Calculated properties

In experiments on GeTe (distorted rock-salt, R3m), the refractive index is 6 (electronic part, low-frequency (long-wavelength) limit). r2SCAN+rVV10 with independent particles and HSE06's gap, at long wavelengths predicts that orthorhombic germanium telluride (GeTe) (space group Cmc2_1, No. 36) has a long-wave birefringence by independent particles of 0.992 and a long-wave refractive index by independent particles of 4.30.
r2SCAN+D4 gives Li3H(OH)2 (space group P21/m) a density-of-states mass of the electrons of 0.84 mₑ, an electrons' least distance to the next band, among the states near their edge of 1.24 eV, an electron mass in the lightest direction of 0.64 mₑ, an electron mass in the heaviest direction of 1.03 mₑ, an electrons' distance to the next band at their edge of 1.67 eV and a density-of-states mass of the holes of 8.32 mₑ.
r2SCAN meta-GGA gives LiPbCl3 (space group R3c) a density of 4.32 g/cm³, an energy above competing phases of 24 meV/atom and a cohesive energy of 3.30 eV/atom.
r2SCAN+rVV10 with independent particles and HSE06's gap predicts that cubic cesium germanium trichloride has an electronic permittivity by independent particles of 5.57, a spread of the onset of absorption between polarisations of 0.00 eV and an absorption coefficient at 589 nm of 7.99 per μm.
PBEsol with the coupling to phonons predicts that orthorhombic perovskite SrNbO3 has a Sommerfeld coefficient γ of 3.58 mJ/(mol K²).
a calculation of effective masses (r2SCAN on HSE06's structure, without spin-orbit coupling) gives orthorhombic In2AsSeBr (space group Pmn2_1, No. 31) a hole mass in the lightest direction of 0.14 mₑ, a holes' distance to the next band at their edge of 0.42 eV, an electrons' least distance to the next band, among the states near their edge of 1.06 eV, a holes' least distance to the next band, among the states near their edge of 0.22 eV and a mean mass of the heavier carrier in r2SCAN of 0.37 mₑ.
r2SCAN meta-GGA gives Ni4CuInGe (space group P4/mmm) a density of 8.85 g/cm³, an energy above competing phases of 104 meV/atom, a cohesive energy of 4.21 eV/atom and a states at Fermi level of 0.24 per eV per atom.
When K2CO3 (P21/c) is measured, the density is 2.4 g/cm³. r2SCAN meta-GGA gives beta-dipotassium carbonate a density of 2.47 g/cm³ and a cohesive energy of 4.89 eV/atom.
r2SCAN, of the electrons alone, at long wavelengths gives monoclinic Be(N3)Cl (space group C2/m, No. 12) a birefringence of 0.351 and a refractive index of 1.639.
Experiment gives Y2O3 (Ia-3) a band gap of 5.8 eV. HSE06 hybrid DFT predicts that hexagonal yttria (space group P-3m1, No. 164) has a computed band gap of 5.75 eV.
r2SCAN meta-GGA predicts that tetragonal WGaGe2 (space group P4_2/mnm, No. 136) has an energy of formation of 0.13 eV/atom.
HSE06 hybrid DFT predicts that orthorhombic GaAlBr2Cl2 (space group Fmm2, No. 42) has a computed band gap of 4.59 eV.
r2SCAN meta-GGA predicts that orthorhombic ThIrGe (space group Pnma, No. 62) has a spin polarisation of the current, negative for the minority spin of 0.0 %, a lowest plasma frequency of any direction of 2.30 eV, a highest plasma frequency of any direction of 3.71 eV, a resistivity times mean free path of 15.1 10⁻¹⁶ Ω m², a resistivity times mean free path, along the best axis of 11.3 10⁻¹⁶ Ω m² and a resistivity times mean free path, along the worst axis of 25.6 10⁻¹⁶ Ω m².
HSE06 hybrid DFT gives tetragonal Ba3CaTi4O12 (space group I4mm, No. 107) a computed least direct gap of 3.52 eV.
r2SCAN meta-GGA predicts that Tl2SrCl4 (space group I4/mmm) has an electronic permittivity of 3.83.
r2SCAN+rVV10 predicts that cubic Na2BeI4 (space group Fd-3m, No. 227) has a volume of 32.4 Å³/atom.
r2SCAN+rVV10 gives tetragonal LiHg2In (space group P4/mmm, No. 123) a net moment of 0.00 μB/atom.
G0W0 with spin-orbit coupling predicts that orthorhombic SnICl (space group Pca2_1, No. 29) has a computed band gap of 3.67 eV.
r2SCAN+rVV10 gives hexagonal potassium ditelluride (K2Te2) (space group P-62m, No. 189) an energy of formation of -0.99 eV/atom.
r2SCAN meta-GGA gives AuScO2 (space group R-3m) a hole mass in the heaviest direction of 1.70 mₑ, a holes' distance to the next band at their edge of 1.47 eV, an electrons' least distance to the next band, among the states near their edge of 1.18 eV, a holes' least distance to the next band, among the states near their edge of 1.37 eV, a mean mass of the heavier carrier of 0.64 mₑ and a ratio of the heavier carrier's mean mass to the lighter one's of 1.30.
Boltzmann equation in r2SCAN gives rhombohedral Ca2AlTaO6 (space group R-3, No. 148) (temperature: 300, grain: 20) a mean lattice thermal conductivity at 300 K by the Boltzmann equation in r2SCAN of 2.41 W/(m K), a lattice thermal conductivity in its worst direction at 300 K by the Boltzmann equation in r2SCAN of 2.34 W/(m K), a ratio of the best direction's lattice thermal conductivity to the worst's at 300 K by the Boltzmann equation in r2SCAN of 1.04, a mean width of the phonons, as a share of their frequency, at 300 K by the Boltzmann equation in r2SCAN of 5.6 %, a share of the lattice thermal conductivity that is tunnelling between modes at 300 K by the Boltzmann equation in r2SCAN of 29 % and a lattice thermal conductivity in r2SCAN at 300 K in grains of 20 nm of 2.3 W/(m K).
DFT (PBEsol) predicts that tetragonal LiCu2S2 (space group P-4m2, No. 115) has a phonon-limited resistivity at 300 K of 38.7 μΩ cm.
r2SCAN meta-GGA predicts that orthorhombic Ra2P (space group Pnma, No. 62) has a density of 5.07 g/cm³, an energy above competing phases of 30 meV/atom, a cohesive energy of 2.97 eV/atom and a states at Fermi level of 0.55 per eV per atom.
r2SCAN meta-GGA predicts that hexagonal SrTl2 (space group P6_3/mmc, No. 194) has a share of sunlight that a flat surface absorbs of 38 %, a plasmonic quality −ε1/ε2 at 532 nm of 0.74, a reflectance at 532 nm of 69 %, a transmittance of daylight through a film 10 nm thick of 18 %, a contrast of the reflectance between polarisations at 532 nm of 5 points and a ratio of the second-greatest to the greatest of the three principal plasma energies of 1.